A surface N atom (bonded to 5 Ti, and to Ga of the adsorbate; 0.1 Å above the adsorbate-free surface's top heavy atom) beside intact adsorbed GaEt3 on clean TiN(100) slab (surface coverage 0.86 nm⁻²) was studied in r2SCAN ΔSCF on r2SCAN+rVV10 geometries (remark: its lab check passed, but had no case like this), where its N 1s BE (vs. E_F, one-point calibration to experiment) equals 397.18 eV, its ΔE_B(N 1s) relative to the substrate line equals -0.04 eV, its N 1s core-level shift excluding final-state screening, relative to the same line of the substrate equals 0.00 eV and its N 1s final-state shift vs. the substrate line equals -0.04 eV.
P-site Si (Si_{P}) in InP (total spin moment of 1 μB in the 0 charge state and 0 μB in the -1 charge state) was studied in DD-r2SCAN, where its acceptor ionization energy (0/-) equals 0.24 eV and its (0/-) defect level below the bottom of the conduction band equals 1.24 eV. Experiment gives InP (F-43m) a defect level above the valence band of 0.03 eV (for Si, acceptor).
Al-site Si adjacent to an interstitial H atom (Si_{Al}–Hᵢ) in alpha-Al₂O₃ in R-3c (ground-state configuration in each charge state) was studied in DD-r2SCAN (remark: not checked against measurements), where its V_rel (q = -1, E_F = VBM) equals 9.9 Å3 and its ΔV_rel (q = -1, E_F = E_C) equals 1.9 Å3.
Within transition-state theory on ωB97M-V//PBE0-D3(BJ), the gas-phase reaction MoMe6 + H2O → MoMe5(OH) + CH4 (remark: not checked against measurements; the barrier from the reactants' complex may be much higher) is found to have a log10 of the effective first-order rate constant in s⁻¹ for 100 Pa of coreactant at 200 °C of -4.3, a log10 of the effective first-order rate constant in s⁻¹ for 100 Pa of coreactant at 300 °C of -3.2 and a log10 of the effective first-order rate constant in s⁻¹ for 100 Pa of coreactant at 400 °C of -2.4.
Within r2SCAN, an ordered substitutional alloy with Pb occupying 1/16 of the Si sites in Si in Fd-3m (Si₁₅Pb (F-43m), uncharged cell, stretched in the [111] direction with all other strains free to relax) is found to have a strain perpendicular to both the pulling direction and [1-10] at 15% axial extension of -1.7 %, a strain perpendicular to both the pulling direction and [1-10] at 16.5% axial extension of -1.9 %, a strain perpendicular to both the pulling direction and [1-10] at 17.5% axial extension of -2.0 %, a strain perpendicular to both the pulling direction and [1-10] at 18.8% axial extension of -2.2 % and a strain perpendicular to both the pulling direction and [1-10] at 20% axial extension of -2.3 %.
the reaction dmap* → CH3N(CH3)CH2C(CH3)O* + H* on Ni(111) (dmap: 1-dimethylamino-2-propoxide) was studied in rev-vdW-DF2 (remark: not checked against measurements), where its ΔE_rxn (species adsorbed separately) equals 0.16 eV.
The reaction Si-N + H2 → Si-H + H-N of one molecule with one Si-N bond in a-SiOCN containing 11 at.% H (Si₄₀O₄₀N₁₈C₁₀H₁₄ cell) (attack on Si with 2 O, 1 N and 1 C ligands, at one bond of length 1.73 Å selected for a low TS, leaving N bridging 3 Si at 107° and 135° relative to the bond) was studied in PBE0-D3(BJ) on r2SCAN+rVV10 geometries (remark: the glass is a bond-switching model; the attacked bond doesn't fully break), where its calculated band gap E_g of the simulation cell (Γ point, product) equals 6.66 eV.
Trimethylaluminium adsorbed on a-SiO₂ slab with 4.1 surface OH per nm² (slab cell with a surface area of 1.45 nm²) was studied in transition-state theory on HSE06-D3(BJ)//r2SCAN+rVV10 (remark: not checked against measurements; one patch of a glass that a learned potential made; the slab has a lower form), where its Arrhenius E_des for intact molecular desorption at 250 °C equals 1.01 eV, its log10(k_des/s⁻¹) for molecular desorption at 150 °C equals 6.2, its log10(k_des/s⁻¹) for molecular desorption at 250 °C equals 8.5, its log10(k_des/s⁻¹) for molecular desorption at 350 °C equals 10.0 and its log10(k_des/s⁻¹) for molecular desorption at 450 °C equals 11.1.
Within harmonic transition-state theory on RPBE//rev-vdW-DF2, the reaction Mo(PhMe)* → Mo* + PhMe* on Mo(110) is found to have a log10 k_f(200 °C) in s⁻¹ of 9.7, a log10 k_f(300 °C) in s⁻¹ of 10.3, a log10 k_f(400 °C) in s⁻¹ of 10.7 and a log10(k_rev/s⁻¹) at 300 °C, per site at unit coverages of 8.1.
Within transition-state theory on r2SCAN-D4//PBE0-D3(BJ), the gas-phase reaction GaCl2(NHEt) → GaHCl2 + HN=CHMe (remark: not checked against measurements) is found to have a log10 k∞ (s⁻¹) at 200 °C of -3.7, a log10 k∞ (s⁻¹) at 300 °C of -0.8 and a log10 k∞ (s⁻¹) at 400 °C of 1.3.
gaseous MoCl(CO)5 (name: pentacarbonylchloromolybdenum) was studied in ωB97M-V//ωB97X-D3(BJ) (remark: not checked against measurements), where its IE_v equals 8.09 eV, its E(neutral) − E(anion) with both at the neutral equilibrium geometry equals 2.92 eV, its adiabatic electron affinity (EA_a) equals 3.19 eV and its VDE of the anion equals 3.57 eV.
An In atom (with a share of the trapped electrons; neighbours O at 2.16, 2.21, 2.29 and 2.62 Å; nearest metal Zn at 3.09 Å; 3.19 Å from the defect) at an O vacancy holding one H (charge -1; as H on metal; the missing O was bonded to 1 In, 1 Ga and 1 Zn; nearest metals Ga at 1.7 Å, Zn at 1.9 Å, Zn at 2.9 Å, In at 3.2 Å and In at 3.6 Å) in InGaZnO₄ (amorphous, low density, 5.24 g/cm³) was studied in HSE06 ΔSCF on r2SCAN geometries (remark: not checked against measurements; a learned potential made the glass; it may ionize in a larger cell; metals trap two of the electrons, and in HSE06 such forms are almost never as stable as charge +1; without the cell's charged background, about 0.2 eV higher per unit of positive charge), where its In 3d binding energy relative to the average for indium in the defect-free film equals -1.45 eV.
the gas-phase dissociative electron attachment e⁻ + BOBr → BO + Br⁻ was studied in r2SCAN-D4//ωB97X-D3(BJ) (remark: not checked against measurements), where its E_th (thermochemical, 0 K) equals 1.01 eV.
Within B2GP-PLYP-D3(BJ)//ωB97X-D3(BJ), gaseous Hf(OEt)2 (name: diethoxohafnium) (remark: not checked against measurements) is found to have an IE_v of 6.37 eV, an ionization energy (adiabatic) of 6.04 eV, an adiabatic electron affinity (EA_a) of 0.09 eV and a VDE of the anion of 0.32 eV.
a neutral Y atom interacting with a neutral La atom in vacuum (lowest state identified, negative values mean the lanthanum end is negative) was studied in scalar-relativistic r2SCAN, where its dipole moment function μ(R) at R = 0.8 Å equals 0.62 D, its dipole moment function μ(R) at R = 0.9 Å equals 2.76 D, its dipole moment function μ(R) at R = 1 Å equals 3.53 D, its dipole moment function μ(R) at R = 1.1 Å equals 3.41 D, its dipole moment function μ(R) at R = 1.2 Å equals 2.25 D and its dipole moment function μ(R) at R = 1.3 Å equals 0.96 D.
N-site As (As_{N}) in GaN (orientation-averaged, 1E20 defects/cm3, defect charge +1 e, 1 unpaired e⁻, free-carrier scattering not included) was studied in r2SCAN + T-matrix and Boltzmann transport (remark: this method missed its lab check on dopants that give free carriers; the defect's scattering is probably a little low; leaves out scattering by the defect's spin or reorientation; rough, as its electronic state depends on the k-points; sensitive to a small gap between the defect's levels), where its lattice thermal conductivity at room temperature with defect scattering from force-constant changes only equals 101 W/mK.